CuAu-I ordered InGaAs2 [P-4m2], Fe on Ga's site, net spin 5 μB at charge 0 and 4 μB at charge -1 by r2SCAN (remark: one charge would lose its carrier to a band; this method missed its lab check) -> (0/−) level relative to the valence band maximum 0.40 eV, (0/−) level's depth below the conduction band minimum -0.10 eV
InAl7N8 [Cm], Li on In's site, an ordered alloy by r2SCAN with HSE06 band edges + a polaron self-interaction correction (remark: an unsure finite-size correction; the host's gap may be too narrow) -> (−/2−) level relative to the valence band maximum 2.12 eV, (−/2−) level's depth below the conduction band minimum 2.41 eV
MgZn3Se4 [P-43m, cubic], point defect Na_{i}, ordered phase of the alloy by HSE06 + a hydrogenic model with r2SCAN's band mass (remark: a lower state may be missing; the host's gap may be too narrow; this method missed its lab check) -> (+/0) level relative to the valence band maximum 2.61 eV, (+/0) level's depth below the conduction band minimum 0.03 eV
diamond cubic silicon, v_{Si}-Al_{Si} pair, minimum-energy configuration at every charge state by HSE06 -> (+/0) level relative to the valence band maximum 0.23 eV
BN (boron nitride) [F-43m, cubic], point defect B_{N}, N↑ − N↓ equivalent to 2 μB at q = 0 and 1 μB at q = -1 by r2SCAN (remark: the spin is unsure; this method missed its lab check) -> (0/−) level relative to the valence band maximum 2.02 eV, (0/−) level's depth below the conduction band minimum 2.98 eV
monoclinic zirconia [P21/c, monoclinic], point defect Tc_{Zr}, total magnetization (μB): 2 for q = -3, 1 for q = -4, metastable minimum for q = -3 by HISS (remark: one charge is never the lowest (negative U); this method missed its lab check) -> (3−/4−) level relative to the valence band maximum 5.69 eV, (3−/4−) level's depth below the conduction band minimum 0.45 eV
GaAl3P4 [P-43m, cubic], point defect Ir_{Al}, ordered phase of the alloy by DD-RSH-CAM (remark: spin-orbit coupling matters here, and is left out; less sure for a partly filled d or f shell) -> (2+/+) level relative to the valence band maximum 0.40 eV, (2+/+) level's depth below the conduction band minimum 2.06 eV, (+/0) level relative to the valence band maximum 0.98 eV, (+/0) level's depth below the conduction band minimum 1.48 eV, (0/−) level relative to the valence band maximum 1.57 eV, (0/−) level's depth below the conduction band minimum 0.89 eV
HfZrO4 (HZO) [Pc, monoclinic], H_{i}-W_{Hf} pair, total magnetization (μB): 2 for q = +1, 1 for q = 0, metastable minimum for q = 0 by HISS (remark: this method missed its lab check) -> (+/0) level relative to the valence band maximum 5.62 eV, (+/0) level's depth below the conduction band minimum 0.87 eV
A-type lanthanum oxide, Zr_{La}-Al_{La} pair, minimum-energy configuration at every charge state by r2SCAN (remark: not checked against measurements) -> (+/−) level relative to the valence band maximum 3.89 eV, pressure coefficient of the (+1/-1) transition level relative to the valence band maximum 6 meV/GPa, ∂(E_CBM − ε(+1/-1))/∂P -4 meV/GPa
β-silicon nitride [P63/m, hexagonal], O_{i}-O_{i} pair, N↑ − N↓ equivalent to 1 μB at q = -1 and 0 μB at q = -2 by HSE06 -> (−/2−) level relative to the valence band maximum 2.49 eV, (−/2−) level's depth below the conduction band minimum 3.28 eV
trigonal yttrium oxyfluoride, point defect Se_{O} by r2SCAN with HSE06 band edges (remark: an unsure finite-size correction; the host's gap may be too narrow) -> (6+/4+) level relative to the valence band maximum 1.46 eV, (6+/4+) level's depth below the conduction band minimum 5.18 eV, (4+/2+) level relative to the valence band maximum 1.65 eV, (4+/2+) level's depth below the conduction band minimum 4.99 eV
Bi3SbTe6 [R-3m, rhombohedral], point defect F_{i}, ordered phase of the alloy by DD-RSH-CAM (remark: a lower state may be missing; spin-orbit coupling matters here, and is left out; a charge may not be stable; this method missed its lab check) -> (+/−) level relative to the valence band maximum 0.02 eV, (+/−) level's depth below the conduction band minimum 0.54 eV